strained cells' levels (r2SCAN, without spin-orbit coupling) gives SnSrI4 in C2/m, no. 12 a deformation potential constant E1 for electrons of 2.1 eV.
r2SCAN meta-GGA predicts that Ti2PbO6 in Pbcn, no. 60 has a ρ of 6.54 g/cc, an energy relative to competing phases of 13 meV/atom and an energy of cohesion of 5.77 eV/atom.
r2SCAN, from the Fermi surface gives AlSrGe in P-6m2, no. 187 a ⟨ħω_p⟩ of 4.07 eV.
r2SCAN, with independent particles predicts that Ga3Sc5 in C2/m, no. 12 has a k_film(248 nm) of 1.80 and an optical constant n of the film at a wavelength of 248 nm of 2.32.